{"formula": "ZrPdSi2", "sg": "Pmn21", "xc": "PBEsol", "electronic DOS in a window of about ±0.2 eV centered on the Fermi energy [states/eV per atom]": 0.270}
{"formula": "δ′-NbN", "xc": "r2SCAN+SOC", "electronic DOS in a window of about ±0.2 eV centered on the Fermi energy [states/eV per atom]": 0.183, "average v_F [10⁵ m/s]": 4.542}